monoclinic HfO₂(010) film with W(110) top and bottom electrodes and 5.6 × 10¹⁴ cm⁻² of extra oxygen, Al on W's site (in the electrode's outer plane; nearest its centre are Al at 0.0 Å, O at 1.9 Å and W at 2.7 Å) in a stack
functional: PBEsol on r²SCAN geometries
remark: atoms' shifts narrowly missed their lab check; one small model of the interface
initial-state W 4f binding-energy shift caused by the defect (one atom 3.0 Å from the defect's centre): 0.03 eV
initial-state Hf 4f binding-energy shift caused by the defect (one atom 3.0 Å from the defect's centre): 0.25 eV
initial-state W 4f binding-energy shift caused by the defect (one atom 3.1 Å from the defect's centre, the lower in value of 2 sorts there): -0.06 eV
initial-state W 4f binding-energy shift caused by the defect (one atom 3.1 Å from the defect's centre, the higher in value of 2 sorts there): 0.00 eV
initial-state W 4f binding-energy shift caused by the defect (one atom 3.2 Å from the defect's centre): 0.04 eV
initial-state O 1s binding-energy shift caused by the defect (mean over 2 atoms 3.3 Å from the defect's centre): 0.05 eV